Simulation summary

| Crystal | Space group | Case | Functional | Adsorption energy of H by RPBE [eV] |
|---|---|---|---|---|
| BaNiP | Cmce | (100) surface | RPBE | -0.04 |